Computed values

[r2SCAN+rVV10 shifted to the HSE06 gap] ErLa₂Cs₃Te₆ in #12 (remark: 4f levels left out): theoretical offset of the absorption onset above the band gap = 0.60 eV, lowest photon energy with direct absorption coefficient α_dir ≥ 10 μm⁻¹ = 2.82 eV, direct-transition absorption coefficient α(589 nm) = 0.00 per μm, limiting efficiency of a 0.5-micrometre-thick solar cell based on the direct absorption spectrum = 6.7 %